Calculated properties

Compound & System & Method & Remark & Charge-state +1 relaxation volume, Fermi level pinned to the valence band edge [Å³] & Relaxation volume in charge state +1 with the Fermi level at the conduction band minimum [Å³] & Gradient of formation energy against tensile biaxial strain, (001) plane, charge +1, p-type limit (E$_{F}$ at VBM) [meV/%] & Lowest slope of formation energy vs. tensile strain among defect orientations, uniaxial stress along [100], charge +1, Fermi level at the valence band maximum [meV/%] & max. dE_f/dε over orientations (uniaxial stress ∥ [100], tensile ε > 0, q = +1, E$_{F}$ = E$_{VBM}$) [meV/%] \\
\hline
ZnO & Cr on the Zn site (CrZn), charge-state-specific ground-state geometry & HSE & not checked against measurements & 1.9 & 4.5 & -68 & -46 & -6 \\